alpha-quartz O₂Si (space group P3₂21, #154), complex of substitutional F on the O site and substitutional F on the O site, charge +1, spin 1/2, about C1 symmetry, nucleus: Si with 3 O at 1.59 to 1.60 Å, with the most spin
functional: DD-PBE0 on HSE06 geometries
remark: this charge is never the stable one; the isotropic part lacks core polarization
isotropic ²⁹Si hyperfine parameter A_iso: -520 MHz
anisotropic part b of the silicon-29 hyperfine interaction (where A∥ = a + 2b): -37.5 MHz

beta-N₄Si₃ (space group P6₃/m, #176), substitutional C on the Si site, charge -3, spin 1/2, about C1 symmetry, nucleus: Si with 4 N at 1.71 to 1.74 Å, 2.53 Å from the atom with the most spin
functional: HSE06 hybrid DFT
remark: this charge is never the stable one; the isotropic part lacks core polarization
isotropic ²⁹Si hyperfine parameter A_iso: -59.7 MHz
anisotropic part b of the silicon-29 hyperfine interaction (where A∥ = a + 2b): -3.64 MHz

diamond cubic Si (space group Fd-3m), Cd on Si's site, charge 0, spin 1, about C3v symmetry, nucleus: Si with 4 Si at 2.36 Å, 5.84 Å from the atom with the most spin, mean of 6 alike
functional: HSE06 hybrid DFT
remark: the ground state is unsure; the isotropic part lacks core polarization
isotropic ²⁹Si hyperfine parameter A_iso: -3.02 MHz
anisotropic part b of the silicon-29 hyperfine interaction (where A∥ = a + 2b): -1.12 MHz

4H-CSi, substitutional W on the Si site, 4H polytype, charge +1, spin 1/2, on the quasi-cubic site of Si, about Cs symmetry, nucleus: Si with 4 C at 1.87 to 1.88 Å, 3.14 Å from the atom with the most spin, mean of 2 alike
functional: r²SCAN on HSE06 geometries
remark: the isotropic part lacks core polarization
isotropic ²⁹Si hyperfine parameter A_iso: -62.0 MHz
anisotropic part b of the silicon-29 hyperfine interaction (where A∥ = a + 2b): -4.03 MHz